First-principles data

ordered Hf₀.₅Zr₀.₅O₂ in P2₁, palladium interstitial defect, ordered alloy, under the most favorable growth conditions for the defect, Δμ_Pd = 0 eV relative to the elemental phase
functional: r²SCAN with HSE06 band edges
remark: a lower state may be missing; not checked against measurements
formation energy with Fermi level at valence band top (charge -3): 19.02 eV
formation energy with Fermi level at valence band top (charge -4): 24.16 eV
formation energy with Fermi level in mid gap: 5.28 eV